Simulation summary

compound  space group  theory  CBM effective mass [m_0]
Cs3BO3  P63/m  TASK  1.38